Calculated properties

Crystal	Space group	Functional	Result
Ca3Y9Al18CrSiO48	P1	r2SCAN+U	per-atom electron population of the occupied Si(3p) states 0.9; Si 3p-band center vs. VBM (occupied states) -4.19 eV; per-atom electron population of the occupied O(2p) states 5.1; O 2p-band center vs. VBM (occupied states) -2.03 eV
Ni2Pd2SnSi	P4mm	r2SCAN	per-atom electron population of the occupied Ni(3d) states 8.9; Ni 3d-band center vs. EF (occupied states) -2.47 eV; per-atom electron population of the occupied Pd(4d) states 9.3; Pd 4d-band center vs. EF (occupied states) -3.94 eV; per-atom electron population of the occupied Sn(5s) states 1.4; Sn 5s-band center vs. EF (occupied states) -8.74 eV
cesium tetrafluoroaluminate	I4/mcm	r2SCAN	per-atom electron population of the occupied Cs(5p) states 5.9; Cs 5p-band center vs. VBM (occupied states) -4.15 eV; per-atom electron population of the occupied Al(3p) states 0.5; Al 3p-band center vs. VBM (occupied states) -3.61 eV; per-atom electron population of the occupied F(2p) states 5.7; F 2p-band center vs. VBM (occupied states) -1.74 eV
Zn3Sn	P-1	r2SCAN	per-atom electron population of the occupied Zn(3d) states 10; Zn 3d-band center vs. EF (occupied states) -7.85 eV; per-atom electron population of the occupied Sn(5s) states 1.8; Sn 5s-band center vs. EF (occupied states) -7.40 eV; per-atom electron population of the occupied Sn(5p) states 3.6; Sn 5p-band center vs. EF (occupied states) -3.25 eV